Computed values

| Formula | Space group | System | Method | Remark | Kinematic threshold energy Eth of incident Xe ions for any lasting lattice damage [eV] | Minimum incident electron energy to transfer the threshold displacement energy (any surviving defect) [keV] |
|---|---|---|---|---|---|---|
| cubic indium monophosphide (InP) | F4̄3m | lattice P atom given an initial recoil energy, bonded to 4 In, 144-atom cell at 0 K, kicked along [-0.2 -1 -0.57], 29° from pointing at a bonded neighbour, on a line that passes 1.2 Å from the In atom 2.2 Å ahead | r2SCAN molecular dynamics | not checked against measurements; from the kinematics of one head-on collision with a free atom | 22.2 | 166 |
| ordered In₀.₅Ga₀.₅As | - | lattice Ga atom given an initial recoil energy, CuAu-ordered zinc blende structure, bonded to 4 As, 144-atom cell at 0 K, kicked about 3° off [111], 5° from pointing at a bonded neighbour, on a line that passes 0.2 Å from the As atom 2.5 Å ahead | r2SCAN molecular dynamics | not checked against measurements; from the kinematics of one head-on collision with a free atom | 13.8 | 306 |